Simulation summary

crystal & symmetry & case & method & remark & result \\
\hline
rock-salt SnP & - & - & r2SCAN meta-GGA & - & density of states within about 0.2 eV of the Fermi level 0.308 states/eV per atom \\
V$_2$Ti$_2$CN & Pm, no. 6 & - & MACE-MPA-0 (machine-learned potential) & - & shear modulus (Hill average) 100.1 GPa; Young's modulus (Hill average) 263.1 GPa; Poisson's ratio (Hill average) 0.314; longitudinal speed of sound in a polycrystal 8.391 km/s; transverse speed of sound in a polycrystal 4.367 km/s; elastic Debye temperature 639.2 K \\
ScBiO3 & I4/mcm & - & DFT (PBE) & - & density 6.446 g/cm³; mean distance to the nearest neighbour 2.262 Å; lattice constant a 6.095 Å; lattice constant c 8.373 Å; mean distance from the Bi site to its 6 nearest neighbours 2.264 Å \\
VSe2 & - & sheet, -1% uniaxial strain along a shortest lattice vector & PET-OMat-S (machine-learned potential) & not the ground state & energy relative to the unstrained cell 0.584 meV/atom; uniaxial stress, positive in tension -0.579 N/m \\
VReIrPt & Pmm2, no. 25 & - & DFT (PBE) & - & density of states within about 0.2 eV of the Fermi level 0.573 states/eV per atom; mean Fermi velocity 4.254 10⁵ m/s \\
Ga$_4$Se$_3$S & P3m1, no. 156 & - & PBE+D3(BJ) & - & hole mass (harmonic mean over directions) 0.266 m_e; shear modulus (Hill average) 19.69 GPa; Young's modulus (Hill average) 49.09 GPa; elastic constant C11 96.59 GPa; elastic constant C12 24.84 GPa \\
Mo$_2$MnB$_2$ & P4/mbm, no. 127 & - & DFT (PBE) & - & formation energy -0.5 eV/atom \\
RuNi2Co3 & P3m1 & - & DFT (PBE) & - & volume 11 Å³/atom \\